First-principles data

r2SCAN+rVV10 gives MoW₂S₄Se₂ (P3̄m1, #164) a density of states within about 0.2 eV of the Fermi energy of 0.400 states/eV per atom.

DFT-PBEsol predicts that scandium tin oxide (Sc₆Sn₂O) (P3̄m1, #164) has a density of states within about 0.2 eV of the Fermi energy of 1.177 states/eV per atom.

vdW-DF-cx gives palladium niobium selenide (PdNb₂Se₆) (C2/m, #12) ((100) in-plane biaxial strain of -1.5%) a density of states within about 0.2 eV of the Fermi energy of 0.527 states/eV per atom.

DFT (LDA) gives Ti2ZnGa3 (Cmmm) (-0.5% uniaxial strain along [100]) a density of states within about 0.2 eV of the Fermi energy of 0.457 states/eV per atom.

DFT-HSE06 predicts that A15 Nb₃Au has a density of states within about 0.2 eV of the Fermi energy of 1.089 states/eV per atom.

vdW-DF-C09 gives potassium silver sulfide (KAg₃S₂) (R3̄m, #166) a density of states within about 0.2 eV of the Fermi energy of 0.129 states/eV per atom.

DFT (LDA) predicts that barium lead gold arsenide (BaPbAu₂As₂) (P3̄m1, #164) has a density of states within about 0.2 eV of the Fermi energy of 0.171 states/eV per atom.

DFT (LDA) gives the Ir-Ni compound IrNi₇ (Fm3̄m, #225) a density of states within about 0.2 eV of the Fermi energy of 1.883 states/eV per atom, a spin polarisation in the vicinity of the Fermi level of -41.55 % and a largest on-site spin moment of 0.726 μ_B.

mBEEF predicts that Y₂Co₄Si₃P (P4mm, #99) (+2% strain applied along the [110] axis) has a density of states within about 0.2 eV of the Fermi energy of 0.463 states/eV per atom, a spin polarisation in the vicinity of the Fermi level of 34.14 % and a largest on-site spin moment of 0.683 μ_B.

DFT (LDA) gives the La-Pt-Pd-In compound LaPtPdIn₂ (P4/nmm, #129) (remark: doubtful) a density of states within about 0.2 eV of the Fermi energy of 0.686 states/eV per atom.

DFT-HSE06 predicts that magnesium platinum palladium antimonide (MgPt₄PdSb) (P4/mmm, #123) has a density of states within about 0.2 eV of the Fermi energy of 0.243 states/eV per atom.

DFT-PBEsol predicts that NiAg4Al5 (P3m1) (-3% biaxial strain in the (0001) plane, other dimensions held) has a density of states within about 0.2 eV of the Fermi energy of 0.361 states/eV per atom, a strain energy per atom of 23.34 meV/atom and a half-trace of the in-plane stress tensor (compression negative) of -8.709 GPa.

DFT-HSE06 predicts that the Ti-Ta-Ni-Ga compound TiTaNiGa₅ (P4/mmm, #123) (keeping the TiTaNiAl₅ lattice) has a density of states within about 0.2 eV of the Fermi energy of 0.369 states/eV per atom, a spin polarisation in the vicinity of the Fermi level of -16.89 % and a largest on-site spin moment of 1.075 μ_B.

WC gives palladium copper phosphide (Pd₅CuP) (P4/mmm, #123) a density of states within about 0.2 eV of the Fermi energy of 0.547 states/eV per atom.

DFT-r2SCAN predicts that the La-Ir-Sn compound LaIr₂Sn₂ (I4/mmm, #139) (keeping the LaIr₂Ga₂ lattice) has a density of states within about 0.2 eV of the Fermi energy of 0.496 states/eV per atom, a polycrystalline shear modulus in the Voigt-Reuss-Hill approximation of 66.55 GPa, an isotropic Young's modulus in the Voigt–Reuss–Hill (VRH) scheme of 183.5 GPa, a second-order elastic constant C11 of 299.0 GPa, a second-order elastic constant C12 of 189.9 GPa and a second-order elastic constant C13 of 241.5 GPa.

DFT-r2SCAN predicts that the La-Zn-Ga compound LaZnGa (C2/m, #12) has a density of states within about 0.2 eV of the Fermi energy of 0.394 states/eV per atom and an energy difference ΔE with respect to the Imm2 phase of -6.00 meV/atom.